Computed values

According to r2SCAN meta-GGA, Li2GeSe2Te [Imm2] ((001)-plane biaxial strain: -1.5%) has a static dielectric constant ε0 of 8.